Simulation summary

MgMn2O4 (space group P21) | r²SCAN+U | energy separation to the next valence band of the same spin: 0.00 eV
MnGa2Br8 (manganese gallium bromide) (space group C2/m) | r²SCAN+U+rVV10 | energy separation to the next valence band of the same spin: 0.06 eV
RuRb5O4F2 (space group Amm2) | r2SCAN meta-GGA | energy separation to the next valence band of the same spin: 0.29 eV
Ag2CrV2S6 (space group C2/m) | r2SCAN meta-GGA | energy separation to the next valence band of the same spin: 0.18 eV
RbCuInBr6 (rubidium copper indium bromide) (space group P1) | r²SCAN+rVV10 | energy separation to the next valence band of the same spin: 0.15 eV
CsLiGd2O4 (cesium lithium gadolinium oxide) (space group Cmcm) | r2SCAN meta-GGA | energy separation to the next valence band of the same spin: 0.00 eV
FeZn2SbO6 (space group P21/m) | r²SCAN+U | energy separation to the next valence band of the same spin: 0.00 eV
RbAgPuBr6 (space group P-31c) | r²SCAN+rVV10 | energy separation to the next valence band of the same spin: 0.01 eV